DFT results

When BrCl2CsPb perovskite (No. 123) is calculated with DFT (LDA), the formation energy from the elements is -1.59 eV atom⁻¹. When a sheet of ZrSn2Se3S3 is calculated with DFT (r2SCAN), the formation energy from the elements is -0.82 eV atom⁻¹. When monoclinic CrF3K is calculated with DFT (PBE), the formation energy from the elements is -2.48 eV atom⁻¹. We ran PET-OMat-S (machine-learned potential) on B2 MnRh and found that its formation energy from the elements is -0.22 eV atom⁻¹. We ran DFT (PBEsol) on CaCu2Pt3 (Cmmm) and found that its formation energy from the elements is -0.42 eV atom⁻¹. We ran PW91 on AlGaN2 (No. 8) (remark: doubtful: it includes the strain energy of another functional's geometry) and found that its formation energy from the elements is -0.92 eV atom⁻¹. We ran DFT (PBEsol) on Al3As5In2 (No. 5) and found that its formation energy from the elements is -0.34 eV atom⁻¹. We ran MACE-MPA-0 (machine-learned potential) on O5PTa (No. 15) and found that its formation energy from the elements is -2.76 eV atom⁻¹.